Calculations on Ga3AlPSb3 in Pmm2 with HSE12s+SOC yield a computed band gap Eg of 0.58 eV.
Calculations on ordered In0.875Ga0.125P0.625Sb0.375 in R3m (+1.5% biaxial strain in (0001), no Poisson relaxation) with HSEsol yield a computed band gap Eg of 0.00 eV.
With HSE06, we obtain for PbZnSeTe in Cc a computed band gap Eg of 1.40 eV.
Calculations on FeAu2Ag6 in C2/m with HSE06 yield a computed band gap Eg of 0.00 eV.
Calculations on ordered Hf0.25Zr0.5Ti0.25N in Fmmm with PBEsol yield a computed band gap Eg of 0.00 eV.
With HSE06, we obtain for the rubidium copper silver phosphide Rb4CuAgP2 in Cm a computed band gap Eg of 1.84 eV.
With HSE06, we obtain for Sr3Sc2O5Te in P4/mmm a computed band gap Eg of 3.16 eV.
With PBEsol, we obtain for intermetallic MgZnInAl2 in I4mm a computed band gap Eg of 0.00 eV.
Calculations on CaSn4Se5 in R-3m (+3.6% shear strain between [0001] and [11-20]) with HSE06 yield a computed band gap Eg of 0.22 eV.
Calculations on Ga2CrTeO8 in Cmmm (ε_biax = +1.2% in the (001) plane) with LDA+SOC yield a computed band gap Eg of 0.00 eV.
With HSE06, we obtain for ZrMoS2Te2 in P-6m2 a computed band gap Eg of 0.00 eV.
With DSH, we obtain for KSeO4 in P-1 (+2.25% [100] uniaxial strain, lateral dimensions fixed) a computed band gap Eg of 9.16 eV.
Calculations on niobium(II) sulfide in P63/mmc (hexagonal wurtzite as starting point) with LDA yield a computed band gap Eg of 0.00 eV.
With HSEsol, we obtain for Ce2Ru2Al2C in C2/m a computed band gap Eg of 0.00 eV.
Calculations on C3Se2 in Cmce with B1WC yield a computed band gap Eg of 2.07 eV.
With HSE12, we obtain for intermetallic Fr3CuAg2Bi2 in C2/m (C2/m configuration, 67% heteroatomic pairs) a computed band gap Eg of 1.63 eV.
With HISS, we obtain for intermetallic Nb5W2 in R-3m (fixed V5W2 cell) a computed band gap Eg of 0.00 eV.
With LDA, we obtain for Ga2SiO in I-42d (fixed Al2SiO cell) a computed band gap Eg of 0.00 eV.
With HISS+SOC, we obtain for C4H5IN2O in P-1 a computed band gap Eg of 5.22 eV.
Calculations on C16H4Cl4N4 in P-1 (pressurized to 1 GPa) with DD-PBE0 yield a computed band gap Eg of 2.83 eV.
Calculations on CrCdO6I in P-31c (spins ferromagnetic) with HSE06 yield a computed band gap Eg of 2.76 eV.
Calculations on VPtS2Se2 in Pm (fixed TaPtS2Se2 cell) with HSE06+D3(BJ) (remark: doubtful) yield a computed band gap Eg of 0.82 eV.
With LDA, we obtain for intermetallic CoMgIn3 in Pm-3m a computed band gap Eg of 0.00 eV.
With revPBE0, we obtain for Hf2ZrS4Se2 in P-3m1 a computed band gap Eg of 1.41 eV.